First-principles data

We ran RPBE ΔSCF on r2SCAN+rVV10 geometries on a surface Ir atom (bonded to 9 Ir, and to C of the adsorbate; 0.1 Å above the adsorbate-free surface's top heavy atom) beside intact adsorbed CoCp(CO)2 on adsorbate-free Ir (111) facet (0.98 nm⁻² coverage) (remark: its lab check passed, but had no case like this; partly dissociated, with a bond stretched by over 18%; at best metastable, as a reacted form is lower) and found that its core-level Ir 4f7/2 binding energy (from the Fermi level, calibrated to one measured line) is 60.39 eV and its core-level Ir 4f7/2 binding-energy shift (relative to the substrate's own line) is -0.42 eV.